MgAs2P2 (P2_1/c) / DFT-PBEsol / shear modulus (Hill average): 30.37 GPa / Young's modulus (Hill average): 76.59 GPa / highest zone-centre vibration of the computed cell: 414.3 cm⁻¹ / energy of mixing from MgP4 and MgAs4 in the P21/c structure: 36.34 meV/atom / Poisson's ratio (Hill average): 0.261 / longitudinal speed of sound in a polycrystal: 5.044 km/s
Sc2ZrNiCu2Al3 (Amm2) / PET-OMat-S (machine-learned potential) / shear modulus (Hill average): 36.79 GPa / Young's modulus (Hill average): 98.72 GPa / Poisson's ratio (Hill average): 0.342 / longitudinal speed of sound in a polycrystal: 5.524 km/s / transverse speed of sound in a polycrystal: 2.708 km/s / elastic Debye temperature: 355.9 K
AgAuIn2Te8 (P-1) / MACE-MPA-0 (machine-learned potential) / shear modulus (Hill average): 11.04 GPa / Young's modulus (Hill average): 29.23 GPa / highest zone-centre vibration of the computed cell: 159.0 cm⁻¹ / Poisson's ratio (Hill average): 0.324 / longitudinal speed of sound in a polycrystal: 2.464 km/s / transverse speed of sound in a polycrystal: 1.258 km/s
Sr2TeH2 (I4/mmm) / PET-OMAD-S+D3(BJ) (machine-learned potential) / shear modulus (Hill average): 40.42 GPa / Young's modulus (Hill average): 90.79 GPa / elastic constant C11: 144.1 GPa / elastic constant C12: -8.11 GPa / elastic constant C13: -9.95 GPa / elastic constant C33: 129.7 GPa
TiMo2Si5Ge (C2) / PET-OMat-S (machine-learned potential) / shear modulus (Hill average): 129.0 GPa / Young's modulus (Hill average): 311.7 GPa / highest zone-centre vibration of the computed cell: 403.9 cm⁻¹ / energy of mixing from TiMo2Ge6 and TiMo2Si6 in the C222 structure: 13.20 meV/atom / Poisson's ratio (Hill average): 0.208 / longitudinal speed of sound in a polycrystal: 7.649 km/s
La2Os4GaCu3C2 (I4mm) / PET-MAD-S 1.6 (machine-learned potential) / shear modulus (Hill average): 67.69 GPa / Young's modulus (Hill average): 176.3 GPa / highest zone-centre vibration of the computed cell: 683.4 cm⁻¹ / Poisson's ratio (Hill average): 0.302 / longitudinal speed of sound in a polycrystal: 4.509 km/s / transverse speed of sound in a polycrystal: 2.401 km/s
SrYCuS3 (P2_1/m) / SevenNet-l3i5 (machine-learned potential) / shear modulus (Hill average): 29.48 GPa / Young's modulus (Hill average): 75.42 GPa / Poisson's ratio (Hill average): 0.279 / longitudinal speed of sound in a polycrystal: 4.865 km/s / transverse speed of sound in a polycrystal: 2.692 km/s / elastic Debye temperature: 314.5 K
PtPd3Te8 (P-3m1) / PET-OMat-S (machine-learned potential) / shear modulus (Hill average): 26.13 GPa / Young's modulus (Hill average): 67.54 GPa / elastic constant C11: 115.6 GPa / elastic constant C12: 43.55 GPa / elastic constant C13: 35.17 GPa / elastic constant C33: 59.07 GPa